Crystal  Symmetry  Case  Theory  Remark  Surface energy γ [J/m2]
ZrHfC2 (10-10)  #166  5.7-Å-thick slab  DFT-LDA  doubtful: it includes the strain energy of another functional's geometry  4.07
CoWP (001)  #62  10.0-Å-thick slab  GGA-PBEsol  -  2.80
CuAlO2  Pna21  (100) surface, 7.8 Å film  PBEsol+U  doubtful: it includes the strain energy of another functional's geometry  1.51
BaTaSbO6 (11-20)  #149  8.1-Å-thick slab  GGA-PBE  doubtful: it includes the strain energy of another functional's geometry  0.92
NaMgAs  P4/nmm  (001) surface, 7.2 Å film  GGA-PBEsol  doubtful: it includes the strain energy of another functional's geometry  0.29
InGaPAs  P3m1  (11-20) surface, 6.1 Å film  PET-OMat-S (machine-learned potential)  -  0.52
CsSi (001)  #63  7.8-Å-thick slab  AM05  doubtful: it includes the strain energy of another functional's geometry  0.28
Al4P2AsSb (010)  #8  10.1-Å-thick slab  GGA-PBE  -  0.65
SrAgCoAs2  P4/nmm  (100) surface, 8.7 Å film  GGA-PBE  -  0.81
InAlSb2 (11-20)  #160  9.1-Å-thick slab  GGA-PBEsol  doubtful: it includes the strain energy of another functional's geometry  0.51
YSc3InN5  Imm2  (010) surface, 4.6 Å film  GGA-PBEsol  -  1.06
wurtzite AlP (10-10)  -  13.4-Å-thick slab  PBE+D3(BJ)  doubtful: it includes the strain energy of another functional's geometry  1.04